DFT results

Crystal	Space group	Method	ΔHf [eV atom⁻¹]
RbFeBrCl2	I4/mcm	r2SCAN	-1.47